First-principles data

When tetragonal CsKRb2Ca4As4 (space group I4mm, No. 107) is calculated with r2SCAN+rVV10, the median energy of the optical transitions is 4.213 eV.
We ran PBEsol+DMFT on cubic VRuIrGa(110) (space group F-43m, No. 216) (4.2 Å film) and found that its largest lasting moment of a d shell in the paramagnet is 0.192 μB, its largest instantaneous moment of a d shell is 1.792 μB and its mass enhancement of the quasiparticles is 1.178.
We ran DFT-LDA on an iridium-for-vanadium substitution in a sheet of PdV2Te6 (1 in 6) and found that its density of states within about 0.4 eV of the Fermi level is 0.641 states/eV per atom, its spin polarisation near the Fermi level is -2.83 %, its net spin moment of the cell is 1.089 μB and its largest spin moment on one atom is 0.371 μB.
When the (110) surface of NiSn6Bi (space group C2/m) (10.3 Å film) is calculated with r2SCAN meta-GGA, the surface energy is 0.52 J/m2.
We ran r2SCAN meta-GGA on neutral cobalt on the iron site (next to 6 Fe) in trigonal Nb3Fe7CoAl (space group P3m1, No. 156) (36-atom cell, from the pure elements) (remark: not the ground state) and found that its formation energy is -0.12 eV.
When tetragonal Pd4Te(110) (space group P-421c, No. 114) (15.2 Å film) is calculated with optB88-vdW, the work function is 4.76 eV.
We ran r2SCAN+SOC on orthorhombic PbCdSnTe3(010) (space group Imm2, No. 44) (12.6 Å film) and found that its work function is 4.27 eV.
We ran HISS on rhombohedral RhPt2Zn(10-10) (space group R-3m, No. 166) (7.9 Å film) (remark: doubtful) and found that its work function is 4.84 eV.
We ran PBEsol+D3(BJ) on Ba2ZnIn (space group Fm-3m) and found that its density of states within about 0.2 eV of the Fermi level is 0.773 states/eV per atom and its mean Fermi velocity is 4.679 10⁵ m/s.
We ran r2SCAN meta-GGA on Pd substituting for Si in ThSi2-type YSi2 (space group I41/amd) (1 in 20) and found that its substitution energy is -2.80 eV.
When a neutral Pd vacancy (site 3 of 4) in Ca2MnPd9 (space group P4/mmm) (24-atom cell) is calculated with GGA-PBEsol, the density of states within about 0.4 eV of the Fermi level is 0.781 states/eV per atom, the spin polarisation near the Fermi level is 0.09 %, the net spin moment of the cell is 9.024 μB and the largest spin moment on one atom is 3.882 μB.
When monoclinic Mg2CdZn2O5 (space group C2, No. 5) is calculated with r2SCAN meta-GGA, the lattice constant a is 10.38 Å, the lattice constant b is 4.666 Å and the lattice constant c is 7.340 Å.
When the (10-10) surface of Mn2Ga2Si (space group P-3m1) (10.4 Å film) is calculated with HSEsol, the calculated band gap is 0.00 eV.
When a manganese-for-scandium substitution in AlB2-type ScB2 (space group P6/mmm, No. 191) (1 in 8) is calculated with HSE06 hybrid DFT (remark: doubtful), the net spin moment of the cell is 3.466 μB.
When triclinic Mg10Zn2Sc (space group P-1, No. 2) (far pair) is calculated with PET-OMAD-S (machine-learned potential), the interaction energy of the pair (negative for attraction) is -0.061 eV.
When tetragonal CaMg2Cu2 (space group I4/mmm, No. 139) is calculated with HSE06 hybrid DFT, the density of states within about 0.2 eV of the Fermi level is 0.392 states/eV per atom.